DFT results

## Sc₂Ir₃PdSi₄ (scandium iridium palladium silicide) in P-4m2
vdW-DF3-opt2 results
electronic density of states near the Fermi level (within about 0.2 eV): 0.424 states/eV per atom

## Y₆C₂N in C2/m
DFT-PBEsol results
electronic density of states near the Fermi level (within about 0.2 eV): 0.906 states/eV per atom

## PbCrF₆ (lead chromium fluoride) in R-3
DFT-PBEsol results
electronic density of states near the Fermi level (within about 0.2 eV): 0.860 states/eV per atom
spin polarization near EF: 100 %

## MnFe₅PtPd intermetallic in Amm2
WC results
electronic density of states near the Fermi level (within about 0.2 eV): 0.893 states/eV per atom
spin polarization near EF: -29.54 %
maximum atom-resolved spin moment: 3.079 μ_B

## Ta₃Sn intermetallic in Pm-3n
optB88-vdW results
electronic density of states near the Fermi level (within about 0.2 eV): 1.205 states/eV per atom

## Hf2NbGe2 in P4/mbm, on the lattice of Ti2NbGe2
r2SCAN+SOC results
electronic density of states near the Fermi level (within about 0.2 eV): 0.379 states/eV per atom

## RbCo₃O₆ (rubidium cobalt oxide) in C2/m
DFT-PBEsol results
electronic density of states near the Fermi level (within about 0.2 eV): 0.674 states/eV per atom
spin polarization near EF: -89.47 %
maximum atom-resolved spin moment: 0.542 μ_B

## FeB-type manganese monoboride, biaxially strained by +0.75% in the (010) plane
r2SCAN-L results
electronic density of states near the Fermi level (within about 0.2 eV): 0.352 states/eV per atom
spin polarization near EF: 21.36 %
maximum atom-resolved spin moment: 2.150 μ_B

## inverse Heusler CoFe₂Si in F-43m, biaxially strained by +3% in the (001) plane, cell otherwise fixed
GAM results
electronic density of states near the Fermi level (within about 0.2 eV): 0.768 states/eV per atom
Fermi velocity averaged over the Fermi surface: 3.440 10⁵ m/s
spin polarization near EF: -48.41 %
maximum atom-resolved spin moment: 2.850 μ_B
energy difference ΔE with respect to the unstrained lattice: 24.58 meV/atom
average in-plane stress (tensile positive): 11.88 GPa

## ScIrCoGe (scandium iridium cobalt germanide) in F-43m, at p = 10 GPa
DFT-PBEsol results
electronic density of states near the Fermi level (within about 0.2 eV): 0.348 states/eV per atom
Fermi velocity averaged over the Fermi surface: 4.078 10⁵ m/s
spin polarization near EF: 74.01 %
maximum atom-resolved spin moment: 0.920 μ_B

## MoV₂Ge (molybdenum vanadium germanide) in Ama2
mBEEF results
electronic density of states near the Fermi level (within about 0.2 eV): 0.591 states/eV per atom

## Sc₅Rh₄Cu intermetallic in P4/mmm
DFT-PBEsol results
electronic density of states near the Fermi level (within about 0.2 eV): 0.434 states/eV per atom

## Ca2CoAlO6 in C2/m, on the lattice of Ca2IrAlO6
DFT-PBEsol results
electronic density of states near the Fermi level (within about 0.2 eV): 0.491 states/eV per atom
spin polarization near EF: -97.08 %
maximum atom-resolved spin moment: 1.126 μ_B

## TiNbTe in P4/nmm
HSE06+D3(BJ) results
electronic density of states near the Fermi level (within about 0.2 eV): 0.533 states/eV per atom

## IrPtPdSi₃ (iridium platinum palladium silicide) in P4mm
LAK results
electronic density of states near the Fermi level (within about 0.2 eV): 0.537 states/eV per atom

## Sc₅GeTe₄ in I4/m, +3% shear deformation between [100] and [001]
DFT-r2SCAN results
electronic density of states near the Fermi level (within about 0.2 eV): 0.613 states/eV per atom
energy difference ΔE with respect to the unstrained lattice: 2.064 meV/atom
shearing stress: 0.881 GPa

## IrHgS4 in P2/m
M11-L results
electronic density of states near the Fermi level (within about 0.2 eV): 0.558 states/eV per atom

## ZrNi₂Zn₃ intermetallic in P6/mmm
vdW-DF2 results
remark: doubtful: the average over energy may be far from the value at the Fermi level itself, and can even change the other way
electronic density of states near the Fermi level (within about 0.2 eV): 0.712 states/eV per atom

## TiCu₅ intermetallic in F-43m, +1.5% strain applied along the [110] axis
HISS results
electronic density of states near the Fermi level (within about 0.2 eV): 0.452 states/eV per atom
energy difference ΔE with respect to the unstrained lattice: 1.543 meV/atom
uniaxial tensile stress (negative in compression): 2.546 GPa

## YNi₂Zn intermetallic in Pmma
PBEsol+SOC results
electronic density of states near the Fermi level (within about 0.2 eV): 0.711 states/eV per atom

## Ta₄W₅ intermetallic in I4/mmm
r2SCAN+SOC results
electronic density of states near the Fermi level (within about 0.2 eV): 0.592 states/eV per atom

## PuGa in R-3m
v2-sregTM results
remark: not the ground state
electronic density of states near the Fermi level (within about 0.2 eV): 1.185 states/eV per atom
Fermi velocity averaged over the Fermi surface: 2.956 10⁵ m/s
spin polarization near EF: 38.67 %
maximum atom-resolved spin moment: 4.273 μ_B

## full-Heusler ZrCo2Ga in Fm-3m
OFR2 results
electronic density of states near the Fermi level (within about 0.2 eV): 0.367 states/eV per atom
Fermi velocity averaged over the Fermi surface: 3.527 10⁵ m/s
spin polarization near EF: 92.57 %
maximum atom-resolved spin moment: 0.640 μ_B

## Hf3Fe4In in R-3m
r2SCAN+rVV10 results
electronic density of states near the Fermi level (within about 0.2 eV): 0.843 states/eV per atom

## LiAg₄Zn₄ intermetallic in I4/mmm
DFT-HSE06 results
electronic density of states near the Fermi level (within about 0.2 eV): 0.226 states/eV per atom

## ordered Nb₂In₀.₅Al₀.₅C in P-6m2, using the V₄InAlC₂ cell parameters
WC results
electronic density of states near the Fermi level (within about 0.2 eV): 0.359 states/eV per atom

## ZrAuAl intermetallic in Imma
LAK results
remark: doubtful: the average over energy may be far from the value at the Fermi level itself, and can even change the other way
electronic density of states near the Fermi level (within about 0.2 eV): 1.013 states/eV per atom

## Y₂Ni₄AlGe₃ (yttrium nickel aluminum germanide) in P-4m2, -3% strain applied along the [100] axis
DFT-HSE06 results
electronic density of states near the Fermi level (within about 0.2 eV): 0.444 states/eV per atom
energy difference ΔE with respect to the unstrained lattice: 3.572 meV/atom
uniaxial tensile stress (negative in compression): -3.105 GPa

## beta-zirconium monosilicide, -2% strain applied along the [001] axis
HISS results
electronic density of states near the Fermi level (within about 0.2 eV): 0.215 states/eV per atom
Fermi velocity averaged over the Fermi surface: 5.887 10⁵ m/s
energy difference ΔE with respect to the unstrained lattice: 4.387 meV/atom
uniaxial tensile stress (negative in compression): -4.210 GPa

## Ni₅CuP (nickel copper phosphide) in P4/mmm
DFT-PBEsol results
electronic density of states near the Fermi level (within about 0.2 eV): 1.016 states/eV per atom

## RhSn in R-3m
DFT-r2SCAN results
electronic density of states near the Fermi level (within about 0.2 eV): 0.407 states/eV per atom
Fermi velocity averaged over the Fermi surface: 7.774 10⁵ m/s
structural energy difference relative to the P213 form: 193.0 meV/atom

## Nb2Mo3 in R-3m
r2SCAN+SOC results
electronic density of states near the Fermi level (within about 0.2 eV): 0.523 states/eV per atom